DFT results

At the HSE06@PBE level, a (11-20) thin film of ordered Ga0.5Al0.5N (about 8 Å thick, with indium in place of the outermost aluminum) shows a calculated smallest direct gap of 2.532 eV. At the DFT (PBE) level, Al3As5B2GaP (Cm, monoclinic) shows a density of 4.087 g/cm³, a mean distance to the nearest neighbour of 2.242 Å, a lattice constant a of 14.25 Å, a lattice constant b of 3.752 Å, a lattice constant c of 9.092 Å and a β of the conventional cell of 105.0 °. According to DFT (PBE), the (100) surface of LiSnSb (lithium tin antimonide) (Cmc21, orthorhombic) (4.3 Å slab) has a work function of 3.6 eV. At the PBE+D3(BJ) level, a Ta-on-Nb substitution (Ta(Nb)) in NbS3TeW (P3m1, trigonal) (1 in every 4 substituted) (remark: doubtful) shows a density of states within about 0.4 eV of the Fermi level of 0.472 states/eV per atom. At the optB88-vdW level, the (001) surface of dicalcium stannide (Pnma, orthorhombic) (14.4 Å slab) (remark: doubtful: it includes the strain energy of another functional's geometry) shows a surface energy of 1.0 J/m2. According to DFT-LDA, Sn2S3Se (Ima2) has a calculated widest gap near the Fermi level of 0.553 eV and a calculated gap between filled and empty levels of 0.553 eV. At the HSE06@PBE level, the (11-20) surface of wurtzite SnC (P63mc) (10.7 Å film, hydrogen-capped) shows an ionization energy of 5.0 eV. According to PET-OMAD-S (machine-learned potential), an As-on-Sn substitution (As(Sn)) in intermetallic Au2AgSn (P-6m2, hexagonal) (1 in every 8 substituted) has a substitution energy of 0.7 eV. According to DFT (PBE), the (11-20) surface of WC-type tantalum mononitride (8.9 Å slab) has a density of states within about 0.2 eV of the Fermi level of 0.530 states/eV per atom. According to DFT (PBE), the (010) surface of beta-sodium metaaluminate (3.5 Å slab) has a mean distance to the nearest neighbour of 1.843 Å, a distance between the film's outermost nuclei of 2.142 Å and a shortest distance between two atoms of 1.680 Å. According to DFT (PBE), the (101) surface of copper(II) oxide (P42/mmc, tetragonal) (5.1 Å slab) has a surface energy of 0.5 J/m2. At the DFT (PBEsol) level, a neutral Br vacancy in K4Br3Cl (Im-3m) (32-atom cell) shows a net spin moment of the cell of 1 μB and a largest spin moment on one atom of 0.016 μB. At the DFT (PBEsol) level, a neutral vacancy on the Mn sublattice (V(Mn)) in KCoMnAs2 (potassium cobalt manganese arsenide) (I-4m2, tetragonal) (25-atom host supercell, chemical potentials taken from the elemental phases) (remark: doubtful) shows a formation energy of 1.0 eV. At the mBJ level, HfSn3Si2Ge2O16 (Pmm2) shows a hole mass (harmonic mean over directions) of 1.870 m_e. According to DFT (PBEsol), an O-on-C substitution (O(C)) in AsCNb2 MAX phase (P63/mmc, hexagonal) (1 in every 8 substituted) has a lattice constant a of 3.301 Å, a lattice constant c of 11.90 Å, a mean distance from the doped site to its 6 nearest neighbours of 2.250 Å and a change in volume per atom of 0.071 %. According to DFT-LDA, an In-on-Sn substitution (In(Sn)) (site 2 of 2) in Ge3SiSn2 (P3m1, trigonal) (5.56% In substitution) has a density of states within about 0.4 eV of the Fermi level of 0.095 states/eV per atom. At the HSE06+D3(BJ) level, a nanosheet of ordered AlTe0.5Se0.25S0.25 shows an electron affinity of 3.6 eV. According to PBE0@PBE, the (110) surface of hafnium orthosilicate (F-43m, cubic) (8.7 Å slab) has an electron affinity of 4.3 eV. At the DFT (PBE) level, the (100) surface of ordered Si0.5Ge0.5O2 (Cmmm, orthorhombic) (12.3 Å slab) shows a surface energy of 1.0 J/m2. At the DFT (PBEsol) level, neutral antisite Ta on the Hf sublattice (Ta(Hf)) in HfTa2C3 (hafnium tantalum carbide) (P-3m1, trigonal) (24-site supercell) shows a density of states within about 0.4 eV of the Fermi level of 0.296 states/eV per atom. According to DFT (PBEsol), ordered Sc0.8In0.2N (C2/m, monoclinic) has a lattice constant a of 10.54 Å, a lattice constant b of 3.193 Å, a lattice constant c of 7.790 Å, a density of 5.299 g/cm³, a mean distance to the nearest neighbour of 2.208 Å and a β of the conventional cell of 119.3 °. At the SevenNet-l3i5 (machine-learned potential) level, LaNbO8Si2 (I-4m2, tetragonal) shows a volume of 12 Å³/atom. According to MACE-MPA-0 (machine-learned potential), the (001) surface of sulphur (Pm-3m, cubic) (10.2 Å slab) (remark: doubtful: the cells may differ in a second way, such as a distortion that only some of them made, so their differences needn't come from the stated change) has a surface energy of -0.3 J/m2. According to PBE+D3(BJ), a nanosheet of BiMnSbTe4 (R3m, rhombohedral) (1-layer) has an ionization energy of 4.4 eV.